Simulation summary

Calculations on C12H22N2O2S2 (P-1) with r²SCAN+rVV10 yield an energy above the convex hull of 124 meV/atom, a cohesive energy (E_coh) of 4.36 eV/atom and a ρ of 1.44 g/cc.

Calculations on La3Rh4Zn7 (C2/m) with r²SCAN yield an unscreened Drude plasma energy of 3.40 eV, an unscreened plasma energy (minimum over polarisation directions) of 2.22 eV, a lowest plasmon energy ħω_pl of 12.90 eV, a negative of the ratio of the real to the imaginary part of the permittivity at 633 nm of 0.14, an absorptance averaged over the solar spectrum in the opaque limit of 39 % and a luminous transmittance T_lum for a 10 nm thin film of 23 %.

Calculations on Ag2HgSeCl2 (Cmc21) with HSE06 yield a calculated smallest direct gap of 2.62 eV, a calculated band gap with SOC of 2.24 eV and a calculated SOC-corrected minimum direct gap of 2.62 eV.

With r²SCAN, we obtain for HfRhPtGa (I-4m2) an unscreened Drude plasma energy of 2.59 eV, an unscreened plasma energy (minimum over polarisation directions) of 1.98 eV, a lowest plasmon energy ħω_pl of 16.68 eV, an absorptance averaged over the solar spectrum in the opaque limit of 47 %, a luminous transmittance T_lum for a 10 nm thin film of 19 % and a width of the energy range where the principal components of Re ε differ in sign of 0.00 eV.